Simulation summary

| crystal | space group | functional | remark | E$_{form}$ [eV atom⁻¹] |
|---|---|---|---|---|
| InAl2NAs2 | P3m1 | r2SCAN | - | -0.47 |
| cubic CoGeHfMn | F$\bar{4}$3m | HSE06 | - | 0.07 |
| orthorhombic AgNaTe | Cmme | TM | - | -0.33 |
| monoclinic AgAlMnTe$_3$ | Cm | PBEsol | not the ground state | -0.15 |
| cubic GeLiZn | F$\bar{4}$3m | HSE06 | - | 0.13 |
| monoclinic Bi$_4$Li$_6$LuY | C2/m | HSE06 | - | -0.79 |
| Sr2N2F | C2/c | LDA | doubtful: it includes the strain energy of another functional's geometry | -1.85 |
| orthorhombic ordered In$_{0.75}$Al$_{0.25}$Sb | Amm2 | HSE06 | - | -0.23 |
| tetragonal IrMg$_2$Si$_2$ | P4/mbm | HSE06 | - | -0.54 |
| cubic AlW$_3$ | Pm$\bar{3}$n | rSCAN | - | -0.10 |
| cubic GaMnRh$_2$ | Fm$\bar{3}$m | HSE06 | - | -0.85 |
| rhombohedral Mg$_5$S$_3$Se$_3$Zn | R3 | LDA | doubtful: it includes the strain energy of another functional's geometry | -1.25 |